First-principles data

Al2CuMo5 (P-4m2), neutral point defect Va(Mo) (next to 4 Al, 2 Cu and 8 Mo), 32-atom supercell, elemental reference states by PET-OMat-S (machine-learned potential) -> formation energy 2.36 eV
FeIn7Se8 (P3m1), two solute atoms near each other by BEEF-vdW -> net spin moment of the cell 7.999 μB, largest spin moment on one atom 3.283 μB